Calculated properties

| compound | space group | system | method | remark | result |
|---|---|---|---|---|---|
| Zr₄Al₃ | #191 | r2SCAN structure | LAK | - | ρλ along the a axis at constant λ 24.2 ×10⁻¹⁶ Ω m²; product of bulk resistivity and electron mean free path for current along c, with constant mean free path 12.6 ×10⁻¹⁶ Ω m²; ρ_0λ from the directionally averaged conductivity in the constant-mean-free-path approximation 18.5 ×10⁻¹⁶ Ω m² |
| Ca₂Ag₇ | #63 | r2SCAN structure, axes b < a < c | r2SCAN | - | ρλ along the a axis at constant λ 17.2 ×10⁻¹⁶ Ω m²; ρλ along the b axis at constant λ 18.2 ×10⁻¹⁶ Ω m²; product of bulk resistivity and electron mean free path for current along c, with constant mean free path 14.9 ×10⁻¹⁶ Ω m²; ρ_0λ from the directionally averaged conductivity in the constant-mean-free-path approximation 16.7 ×10⁻¹⁶ Ω m² |
| ScRh3 | Pm-3m | r2SCAN structure | PBEsol | - | ρ₀ × λ, isotropic constant electron mean free path 7.21 ×10⁻¹⁶ Ω m² |
| rock-salt HgTe | #225 | r2SCAN structure | PBEsol | without dispersion, so weakly bound layers or chains may lie too far apart; the lattice has imaginary phonons at 295 K in one or more functionals | ρ₀ × λ, isotropic constant electron mean free path 10.9 ×10⁻¹⁶ Ω m² |
| L12 Mg₃In | #221 | - | TASK | not checked against measurements | ρ₀ × λ, isotropic constant electron mean free path 11.2 ×10⁻¹⁶ Ω m² |
| NiZnSb | F-43m | r2SCAN structure | r2SCAN | - | ρ₀ × λ, isotropic constant electron mean free path 9.86 ×10⁻¹⁶ Ω m² |
| θ-CuGa2 | P4/mmm | r2SCAN structure | r2SCAN | - | ρλ along the a axis at constant λ 8.96 ×10⁻¹⁶ Ω m²; product of bulk resistivity and electron mean free path for current along c, with constant mean free path 13.1 ×10⁻¹⁶ Ω m²; ρ_0λ from the directionally averaged conductivity in the constant-mean-free-path approximation 10.0 ×10⁻¹⁶ Ω m² |
| LaAlGe | #109 | r2SCAN structure | r²SCAN+SOC | - | ρλ along the a axis at constant λ 105 ×10⁻¹⁶ Ω m²; product of bulk resistivity and electron mean free path for current along c, with constant mean free path 152 ×10⁻¹⁶ Ω m²; ρ_0λ from the directionally averaged conductivity in the constant-mean-free-path approximation 117 ×10⁻¹⁶ Ω m² |
| Lu₃BC₃ | #63 | r2SCAN structure, axes a < b < c | HSE06 | - | ρλ along the a axis at constant λ 77.6 ×10⁻¹⁶ Ω m²; ρλ along the b axis at constant λ 81.1 ×10⁻¹⁶ Ω m²; product of bulk resistivity and electron mean free path for current along c, with constant mean free path 91.0 ×10⁻¹⁶ Ω m²; ρ_0λ from the directionally averaged conductivity in the constant-mean-free-path approximation 82.8 ×10⁻¹⁶ Ω m² |
| Pd₅TlP | #123 | r2SCAN structure | r2SCAN | - | ρλ along the a axis at constant λ 40.4 ×10⁻¹⁶ Ω m²; product of bulk resistivity and electron mean free path for current along c, with constant mean free path 23.4 ×10⁻¹⁶ Ω m²; ρ_0λ from the directionally averaged conductivity in the constant-mean-free-path approximation 32.5 ×10⁻¹⁶ Ω m² |
| Pt₅HgP | #123 | r2SCAN structure | HSE06 | - | ρλ along the a axis at constant λ 15.7 ×10⁻¹⁶ Ω m²; product of bulk resistivity and electron mean free path for current along c, with constant mean free path 19.0 ×10⁻¹⁶ Ω m²; ρ_0λ from the directionally averaged conductivity in the constant-mean-free-path approximation 16.7 ×10⁻¹⁶ Ω m² |
| Sr₇Au₃ | #186 | r2SCAN structure | r2SCAN | - | ρλ along the a axis at constant λ 41.9 ×10⁻¹⁶ Ω m²; product of bulk resistivity and electron mean free path for current along c, with constant mean free path 36.4 ×10⁻¹⁶ Ω m²; ρ_0λ from the directionally averaged conductivity in the constant-mean-free-path approximation 39.9 ×10⁻¹⁶ Ω m² |
| La2Rh3Si5 | Ibam | r2SCAN structure, axes c < a < b | r²SCAN+SOC | - | ρλ along the a axis at constant λ 36.7 ×10⁻¹⁶ Ω m²; ρλ along the b axis at constant λ 26.1 ×10⁻¹⁶ Ω m²; product of bulk resistivity and electron mean free path for current along c, with constant mean free path 20.2 ×10⁻¹⁶ Ω m²; ρ_0λ from the directionally averaged conductivity in the constant-mean-free-path approximation 26.0 ×10⁻¹⁶ Ω m² |
| full-Heusler YPd₂Pb | - | r2SCAN structure | PBEsol | the lattice has imaginary phonons at 295 K in one or more functionals | ρ₀ × λ, isotropic constant electron mean free path 13.1 ×10⁻¹⁶ Ω m² |
| orthorhombic Cu₂GeSe₃ | #44 | r2SCAN structure, axes a < c < b | r2SCAN | it has a gap, or nearly one, in some functional, so may be no metal | ρλ along the a axis at constant λ 65.0 ×10⁻¹⁶ Ω m²; ρλ along the b axis at constant λ 279 ×10⁻¹⁶ Ω m²; product of bulk resistivity and electron mean free path for current along c, with constant mean free path 156 ×10⁻¹⁶ Ω m²; ρ_0λ from the directionally averaged conductivity in the constant-mean-free-path approximation 118 ×10⁻¹⁶ Ω m² |
| antiperovskite Y₃SnC | - | r2SCAN structure | r2SCAN | - | ρ₀ × λ, isotropic constant electron mean free path 22.6 ×10⁻¹⁶ Ω m² |